formula	case	functional	remark	result
the reaction CH3N(CH)CH* → CH3NCH* + CH* on Al/Ru-terminated RuAl(110)	-	RPBE//rev-vdW-DF2	-	activation barrier relative to the adsorbed reactant 0.66 eV
reaction Ir(EtCp)(cod)* → Ir(EtCp)* + cod* on Ir(211) precovered with 7.7 CO per nm²	1.82 nm² cell, cod: 1,5-cyclooctadiene	r2SCAN+rVV10//rev-vdW-DF2	the same calculation in rev-vdW-DF2 missed its lab check on clean surfaces' barriers; the path may rise further; only an estimate, as no saddle converged	activation barrier relative to the adsorbed reactant 3.56 eV; E_TS relative to the gas-phase reactant 1.24 eV
reaction Si2Cl6* → 2 SiCl3* on Ni/Si-terminated NiSi(111) precovered with 1.9 acac per nm²	1.54 nm² cell, acac: acetylacetonate	rev-vdW-DF2	this method missed its lab check on clean surfaces' barriers; DFT didn't follow the whole path; further bonds break past the saddle	activation barrier relative to the adsorbed reactant 1.16 eV; E_TS relative to the gas-phase reactant 0.53 eV
bond scission in TaBr5* yielding TaBr4* + Br* on Al-terminated Al3Ta(110) after adsorption of an additional 17.2 Al atoms nm⁻²	A = 1.4 nm²	RPBE//rev-vdW-DF2	the saddle has no imaginary mode on a rigid slab; the reactant is unbound in this method, so this means little	activation barrier relative to the adsorbed reactant 0.29 eV
reaction (CH3)2NNH2* → N(CH3)2* + NH2* on Mo(110) precovered with 4.5 N(CH3)2 per nm²	A = 1.12 nm²	rev-vdW-DF2	this method missed its lab check on clean surfaces' barriers; the layer rearranges into a higher form than its reference, and a lower one may exist; only an estimate, as no saddle converged	activation barrier relative to the adsorbed reactant 0.58 eV; change in apparent activation energy relative to the clean surface, both measured from the gas phase 1.57 eV
reaction Ti(N(CH3)2)2Cl2* → Ti(N(CH3)2)Cl2* + N(CH3)2* on Al-terminated Al3Ti(110) precovered with 2.9 N(CH3)2 per nm²	A = 1.4 nm²	RPBE//rev-vdW-DF2	the layer rearranges into a higher form than its reference, and a lower one may exist; the reactant is unbound in this method, so this means little	activation barrier relative to the adsorbed reactant 1.15 eV
surface reaction CH3CNHCH_ads → CH3CNCH_ads + H_ads on CoSi2(110), Co/Si termination	-	RPBE//rev-vdW-DF2	-	activation barrier relative to the adsorbed reactant 1.34 eV
reaction AlCl3* → AlCl2* + Cl* on Al-terminated θ-CuAl2(001) precovered with 2.2 acac per nm²	1.83 nm² cell, acac: acetylacetonate	optB88-vdW//rev-vdW-DF2	the same calculation in rev-vdW-DF2 missed its lab check on clean surfaces' barriers; the surface itself rearranges; the layer rearranges into a lower form than its reference; the saddle has no imaginary mode on a rigid slab; counts from the reactant's rearranged layer; the top may be too high, as its layer is in a higher form than the reactant's	activation barrier relative to the adsorbed reactant 0.45 eV